{"compound": "Na2GeTeO6", "space_group": "P-31c", "system": "positive charge carriers (holes)", "method": "HSE06+SOC", "remark": "The holes are so heavy that they may hop rather than move in bands, which the calculation assumes", "thermopower at 900 K for a doping level of 1e+18 cm⁻³ [uV/K]": 952, "thermopower at 900 K for a doping level of 1e+19 cm⁻³ [uV/K]": 754, "thermopower at 900 K for a doping level of 1e+20 cm⁻³ [uV/K]": 555, "thermopower at 900 K for a doping level of 1e+21 cm⁻³ [uV/K]": 356}
{"compound": "P", "space_group": "P-3m1", "system": "electrons", "method": "r2SCAN+SOC", "remark": "The undoped crystal's own electrons and holes change the coefficient by 10 μV/K or more up to 10¹⁹ per cm³ at 600 K and up to 10²⁰ at 900 K, and the second set's often at heavier doping and lower temperature too. Those values hang on the gap, and on giving electrons and holes the same relaxation time. r2SCAN usually makes a gap too narrow. HSE06 gives these bands a gap of 0.81 eV", "thermopower at 900 K for a doping level of 1e+18 cm⁻³ [uV/K]": -139, "thermopower at 900 K for a doping level of 1e+19 cm⁻³ [uV/K]": -187, "thermopower at 900 K for a doping level of 1e+20 cm⁻³ [uV/K]": -278, "thermopower at 900 K for a doping level of 1e+21 cm⁻³ [uV/K]": -140}
{"compound": "SnGeS2", "space_group": "Pmc21", "system": "CB electrons", "method": "HSE06+SOC", "thermopower at 900 K for a doping level of 1e+18 cm⁻³ [uV/K]": -628, "thermopower at 900 K for a doping level of 1e+19 cm⁻³ [uV/K]": -432, "thermopower at 900 K for a doping level of 1e+20 cm⁻³ [uV/K]": -242, "thermopower at 900 K for a doping level of 1e+21 cm⁻³ [uV/K]": -107}
{"compound": "TlSbP2S6", "space_group": "P21", "system": "CB electrons", "method": "HSE06+SOC", "thermopower at 900 K for a doping level of 1e+18 cm⁻³ [uV/K]": -719, "thermopower at 900 K for a doping level of 1e+19 cm⁻³ [uV/K]": -521, "thermopower at 900 K for a doping level of 1e+20 cm⁻³ [uV/K]": -325, "thermopower at 900 K for a doping level of 1e+21 cm⁻³ [uV/K]": -140}